Compound & Symmetry & Case & Functional & Remark & Result \\
\hline
α-Ta2C & P-3m1 & Zn substituting for Ta, 1 in 18 & r2SCAN+SOC & - & density of states within about 0.4 eV of the Fermi level 0.259 states/eV per atom \\
orthorhombic AlIr$_5$ & Cmmm, orthorhombic & substitutional Ag impurity at the Ir site (site 1 of 3), 1 in every 30 substituted & optB88-vdW & - & density of states within about 0.4 eV of the Fermi level 0.889 states/eV per atom \\
monoclinic AgPd$_6$Mn$_2$ (100) surface & C2/m, monoclinic & 8.2 Å thick layer & HSE03 & not the ground state & theoretical band gap 0.00 eV \\
orthorhombic ordered Zr$_{0.25}$Ti$_{0.75}$N & Pmmm, orthorhombic & - & r²SCAN & - & lattice constant a 3.068 Å; lattice constant b 4.348 Å; lattice constant c 6.140 Å; density 5.896 g/cm³; mean distance to the nearest neighbour 2.134 Å; mean distance from Zr to its 6 nearest neighbours 2.207 Å \\
orthorhombic ordered TaW$_{0.25}$Mo$_{0.75}$ & Pmmm, orthorhombic & neutral Ta vacancy (next to 4 Mo and 4 W), supercell size: 32 atoms & r2SCAN+SOC & - & density of states within about 0.4 eV of the Fermi level 0.784 states/eV per atom \\
trigonal GaAgSc & P31m, trigonal & neutral interstitial H, supercell size: 27 atoms & r²SCAN & - & density of states within about 0.4 eV of the Fermi level 0.432 states/eV per atom \\
monoclinic Bi$_2$Mg & C2/m, monoclinic & - & r2SCAN+SOC & - & density of states within about 0.4 eV of the Fermi level 0.419 states/eV per atom \\
NaBa2RuO6 & Fm-3m & (110) surface, 11.6 Å film & r2SCAN+rVV10 & - & magnetic moment 0.10 μB/atom \\
triclinic ordered Sc$_3$AsTe$_{1.5}$Se$_{0.5}$ & P$\bar{1}$, triclinic & substitutional I impurity at the Te site (site 1 of 2), 1 in every 9 substituted & r²SCAN & - & lattice constant a 3.988 Å; lattice constant b 8.118 Å; lattice constant c 9.052 Å; mean distance from the doped site to its 6 nearest neighbours 3.113 Å; change in volume per atom 0.498 % \\
rhombohedral RhHgF$_6$ & R$\bar{3}$, rhombohedral & neutral Hg vacancy, 32-atom simulation cell, with respect to the elemental phases & PET-OMat-S (machine-learned potential) & - & formation energy 2.45 eV \\
tetragonal BiY$_2$PS$_2$ & P$\bar{4}$m2, tetragonal & - & HSE & - & volume 22.0 Å³/atom \\
hexagonal Bi$_2$FeTi$_3$Sc$_3$ & P$\bar{6}$2m, hexagonal & - & MS0 & - & density of states within about 0.4 eV of the Fermi level 0.771 states/eV per atom; spin polarisation near the Fermi level 6.86 %; largest spin moment on one atom 1.981 μB \\
As2OSe2 & C2/m & - & SOGGA & - & electron effective mass 0.43 m_e \\
zinc blende GaSb & - & substitutional Ta impurity at the Ga site, 3.7% Ta substitution & HSE & - & net spin moment of the cell 2 μB; largest spin moment on one atom 1.189 μB \\
tetragonal Zn$_2$AgPd (110) surface & P4/mmm, tetragonal & 4.0 Å thick layer & GGA-PBEsol & - & mean distance to the nearest neighbour 2.622 Å; distance between the film's outermost nuclei 2.069 Å; shortest distance between two atoms 2.576 Å \\
monoclinic ZrHf$_2$NaO$_6$ & Cm, monoclinic & - & SevenNet-0 (machine-learned potential) & - & elastic Debye temperature 358.4 K \\